Calculated properties

Within LAK ΔSCF on r2SCAN geometries, an O atom (neighbours Ga at 1.89 Å (which has 4 O), Zn at 1.94 Å (4 O), Zn at 2.05 Å (4 O), Zn at 2.16 Å (4 O); 2.61 Å from the defect) at interstitial H (charge -1; as H on metal; nearest metals Zn at 1.7 Å, Zn at 2.0 Å, Zn at 2.4 Å, Zn at 2.5 Å and Zn at 2.9 Å) in amorphous Ga-Zn oxide (Ga:Zn = 1:5) (remark: not checked against measurements; a learned potential made the glass; usually not the lowest form at this charge; without the cell's charged background, about 0.2 eV higher per unit of positive charge) is found to have a core-level O 1s binding-energy shift (relative to its element's mean in the defect-free film) of -0.17 eV. Within HSE06 on r2SCAN geometries, an O atom (bonded to 3 Ga; 3.87 Å from the defect) at interstitial H (charge +1; as a hydroxyl; nearest metals Ga at 2.5 Å, Ga at 2.6 Å, In at 2.7 Å, Ga at 3.2 Å and Ga at 3.4 Å) in amorphous oxide of In and Ga in the atomic ratio 1:5 (remark: such values missed their lab check; a learned potential made the glass; includes a lasting rearrangement of the glass) is found to have a quadrupole coupling C_Q of ¹⁷O of 6.59 MHz. Within DFT-PBEsol, the band of the rock of CH3 bonded to C (mixed with the C-C stretch of CH3 bonded to C; symmetric N-C stretch of CH2 bonded to C and N; the 3rd highest in wavenumber of 7 such; one mode per cell) at the reacting site after the step O-H* + Hf(NEt2)4 → O-Hf(NEt2)3* + HNEt2 on SiO<sub>2</sub>(101) (α-cristobalite, 4.9 single silanols/nm²) (1.6 nm² per periodic cell) (remark: not checked against measurements; the product may have lower forms) is found to have an infrared intensity (per cell, field normal to the surface) of 0.9 km/mol. a freestanding ZrO<sub>2</sub> membrane with (101) faces and 8 cation layers, derived from the tetragonal P42/nmc polymorph (indexed with a = 3.6 Å, b = 3.6 Å, c = 5.2 Å, 4 × (O → 2 F) per 45 Å² surface cell on each side) was studied in one-shot HSE06 on r2SCAN+rVV10 orbitals and geometries (remark: this method missed its lab check; it may have no barrier to the lower form; only metastable; the k-mesh can miss a band edge), where its ionisation energy (from the bulk band edge, face with the lower vacuum level) equals 9.03 eV. Within r2SCAN-D4//ωB97X-D3(BJ), the gas-phase dissociative electron attachment e⁻ + WCl5(OSiMe3) → WCl4(OSiMe3)⁻ + Cl (remark: not checked against measurements) is found to have a thermochemical threshold energy at 0 K of 0.08 eV. Within DFT-r2SCAN, Mg diffusing interstitially in cubic ZrN in Fm-3m, No. 225 is found to have a Bader charge of Mg (in the lowest state) of 1.61 e, a magnetic moment of Mg (in the lowest state) of 0 μB, a relaxation volume (in the lowest state) of 17.2 Å³, a shortest Mg-N distance (in the lowest state) of 1.97 Å and a shortest Mg-Zr distance (in the lowest state) of 2.38 Å. Within HSE06 on r2SCAN geometries, MgZnO<sub>2</sub> (Pmc21) with 6.25% of the Mg sites occupied by Ta (1.3×10²¹ cm⁻³) (ordered alloy, periodic array of neutral dopants, at the undoped r2SCAN lattice, site symmetry 1, no spin-orbit coupling) (remark: this method missed its lab check; another form is close in energy, and other methods may prefer it) is found to have a rise of the absorption edge (undoped host with as many electrons in rigid bands) of 1.117 eV, an optical effective mass (undoped host with as many electrons in rigid bands) of 0.488 m_e and a unscreened plasma energy (undoped host with as many electrons in rigid bands) of 1.93 eV. Within RPBE-D3//r2SCAN+rVV10, GaMe3 adsorbed on β-Si3N4(10-10) with 4.5 NH2 and 4.5 NH per nm² (coverage 0.76 per nm², intact) (remark: not checked against measurements) is found to have an adsorption energy (negative if bound) of -1.08 eV. The substitutional Co-Ti pair (both on Cu sites) in cubic Cu in Fm-3m, No. 225 (cell with 108 lattice sites, actual separation 3.60 Å, nominal site separation 3.57 Å, 4 mutual host neighbours) was studied in RPBE on rescaled r2SCAN geometries (remark: the same calculation in r2SCAN missed its lab check on indium's pairs in Cu and Ag), where its binding energy (positive if they attract) equals 0.045 eV. Within TASK, an N vacancy with added F near the interface of Si3N4 on Si(001) (3.7 Å into the amorphous Si3N4 from interface 1) (remark: one site in one model; one charge is only metastable; the same calculation in HSE06 missed its lab check) is found to have a transition level above valence band of Si (+2/0) of -0.02 eV and a transition level above valence band of Si (+1/0) of -0.89 eV. A recoiling Al atom in AlAs in F-43m (bonded to 4 As, 144-atom cell at 0 K, kicked about 3° off [100], 53° from pointing at a bonded neighbour, on a line that passes 1.8 Å from the As atom 4.3 Å ahead, one trajectory after a recoil of 24.8 eV) was studied in r2SCAN molecular dynamics, where its time of the highest potential energy equals 87.4 fs, its distance of the struck atom from its site (at the highest potential energy) equals 4.71 Å, its closest Al-Al approach in the cell equals 1.72 Å, its closest Al-As approach in the cell equals 1.92 Å and its closest As-As approach in the cell equals 3.03 Å. Within DFT-r2SCAN, hexagonal BN in P6<sub>3</sub>mc, No. 186 (wurtzite-type, sheared along [-12-10] on (10-10) with the remaining stresses relaxed to zero) is found to have a shortest B-N distance (among the unstrained crystal's neighbours, at the highest stress) of 1.48 Å and a longest B-N distance (among the unstrained crystal's neighbours, at the highest stress) of 1.75 Å. Within HSE06 on r2SCAN geometries, heavily Pb-doped In<sub>2</sub>O<sub>3</sub> (Ia-3) with 3.12% substitution on the In sublattice (9.5×10²⁰ cm⁻³) (uncharged dopants in a regular array, each next to 6 oxygen atoms, r2SCAN lattice as before doping, point symmetry 2 at the dopant, SOC ignored) (remark: not checked against measurements; another form is close in energy, and other methods may prefer it; unreliable, as the coarse k-mesh may polarize the carriers falsely; its carriers are neither clearly free nor bound) is found to have a spin splitting of the valence band edge (minority minus majority) of 0.025 eV. Within optB88-vdW//rev-vdW-DF2, the elementary step Ta(CH<sub>3</sub>)<sub>3</sub>Cl<sub>2</sub>* → Ta(CH<sub>3</sub>)<sub>2</sub>Cl<sub>2</sub>* + CH<sub>3</sub>* over the Al termination of Al<sub>3</sub>Ta(110) in the presence of preadsorbed tantalum (17.9 atoms/nm²) (slab cell with a surface area of 1.4 nm²) (remark: the same calculation in rev-vdW-DF2 missed its lab check on clean surfaces' barriers; it may split as it lands; DFT didn't follow the whole path; further bonds break past the saddle) is found to have an activation barrier from the adsorbed reactant of 0.36 eV. Within DFT-HSE06, the complex formed by a Zr dopant on a La site and a missing O atom in hexagonal La<sub>2</sub>O<sub>3</sub> (charge 0, spin 1/2, on the O site with 4 La at a mean 2.39 Å, about Cs symmetry, nucleus: La with 6 O at 2.37 to 2.78 Å, 3.51 Å from the atom with the most spin, mean of 2 alike) (remark: hardly checked against measurements for such a metal; this charge is never the stable one; the orbital term is left out, and may be large; the isotropic part lacks core polarization) is found to have a principal ¹³⁹La hyperfine value (smallest in size) of 19.7 MHz, a principal ¹³⁹La hyperfine value (middle in size) of 33.3 MHz and a principal ¹³⁹La hyperfine value (largest in size) of 38.0 MHz. The complex formed by a Ge dopant on an In site and a Zn dopant on an In site in cubic In<sub>2</sub>O<sub>3</sub> (charge +1, spin 1/2, on the In site with 6 O at a mean 2.18 Å and the In site with 6 O at a mean 2.19 Å, about C1 symmetry, nucleus: In with 6 O at 2.16 to 2.26 Å, 2.26 Å from the atom with the most spin) was studied in DD-PBE0 on HSE06 geometries (remark: a lower, rearranged state exists), where its quadrupole coupling eQVzz/h of ¹¹⁵In equals 162 MHz and its net spin on the atom (in its Voronoi cell) equals -0.005 electrons.